Formula & Symmetry & Case & Theory & Remark & Net moment [μB/atom] \\
\hline
TiAlO3 & Pnma & - & WC & - & 0.20 \\
(100) Cd4FeOSe4 surface & I-4 & 13.6 Å thick film & r2SCAN+rVV10 & - & 0.40 \\
(110) Fe3Pt2Ni5 surface & P4/mmm & 3.7 Å thick film & HSE06 & doubtful: the run may have ended in a false, metastable or unconverged electronic or spin state & 1.50 \\
BaSrCu6O8 & Immm & - & PBEsol & - & 0.05 \\
Al & - & (0001) film, about 14 Å thick, with Ti for the outermost Al & LDA & - & 0.24 \\
(100) UAsS surface & P4/nmm & 5.7 Å thick film & PBEsol & - & 0.74 \\
TiAuAl & - & thin film exposing the (11-20) face, thickness of about 11 Å, with substitution of the outermost Al by Sn & PBEsol & - & 0.08 \\
TlCdCrCl6 & P312 & - & r2SCAN+rVV10 & - & 0.33 \\
MnGeTe3 & R-3 & 2D sheet, 1-layer & rVV10 & - & 0.67 \\
tricobalt boride (Co3B) & Pnma & (100) surface plane, 12.7 Å thick film & PBEsol & - & 0.87 \\
(001) CrAl2 surface & I4_1/amd & 11.5 Å thick film & r²SCAN & - & 1.06 \\
Y3Mn4Sn4 & Immm & - & PBEsol & - & 1.11 \\